DFT results

monoclinic HfO2 (No. 14), B_i, charge -1, atom: Hf with 7 O at 2.12 to 2.27 Å and 1 B at 2.31 Å, 2.3 Å from the defect by r2SCAN ΔSCF (remark: such values missed their lab check, which had only other elements; the frozen core may make Hf's shifts 10 to 20% too large) -> Hf 4f initial-state CLS vs. defect-free bulk -0.70 eV
monoclinic HfO2(001) on amorphous SiO2, Hf atom (bonded to 6 O at 2.02 to 2.22 Å; 2.4 Å from the defect's centre; 1.5 Å into the monoclinic HfO2 from the interface) at an O vacancy (charge -1; spin moment 1 μB; 0.2 Å into the monoclinic HfO2 from the interface) in a stack by PBEsol ΔSCF on HSE06 geometries (remark: atoms' shifts narrowly missed their lab check; one small model of the interface; the frozen core made Hf's shifts 21% too large in test molecules) -> initial-state contribution to the Hf 4f core-level shift relative to the same atom without the defect -0.74 eV, contribution of final-state screening to the hafnium 4f XPS shift compared with the same atom without the defect -0.45 eV